Formula; Space group; Case; Method; E_form [eV atom⁻¹]
WTcCl7; C2/m; -; r²SCAN+U; -1.0
LaIn2Sn2; P4/m; -; PBE; -0.3
PmBi; F-43m; no spin; r2SCAN; -0.7
ZrNbTe2I2; Imm2; -; r²SCAN+rVV10; -0.9